First-principles data

- cyclo[C(CH3)N(CH3)SiN(CH3)] adsorbed on Ni/Si-terminated NiSi(010) (axes b < a < c): RPBE//rev-vdW-DF2 (remark: the same calculation in rev-vdW-DF2 missed its lab check) ΔE_form (ref. CH4(g), NH3(g), SiH4(g), H2(g)) 5.24 eV
- Hf on In's site near the interface of amorphous HfO2 on amorphous In3GaZn2O8, 2.4 Å into the amorphous In3GaZn2O8 from interface 1, at a site bonded to 6 O, Fermi level at the VBM of amorphous In3GaZn2O8, against hcp Hf and tetragonal In: HSE06 (remark: one site in one model; a hybrid's energy for a metal is a doubtful reference; not checked against measurements) ΔEf, charge state +1 -8.00 eV
- N_O substitutional defect near the SiO2/GaN interface, polar-face model, 2.3 Å into the amorphous SiO2 from interface 1, the Ga face, (0001), of GaN against SiO2, at a site bonded to 2 Si, Fermi level at the VBM of GaN, against N2 molecules and O2 molecules: r2SCAN (remark: one site in one model; not checked against measurements) ΔEf, charge state +1 5.38 eV, ΔEf, charge state 0 5.17 eV, ΔEf, charge state -1 6.50 eV
- Hf(CH3)2Cp adsorbed on Hf/N-terminated HfN(100): r2SCAN+rVV10//rev-vdW-DF2 (remark: the same calculation in rev-vdW-DF2 missed its lab check) formation energy (reference species: Hf(s), CH4(g), H2(g)) 4.37 eV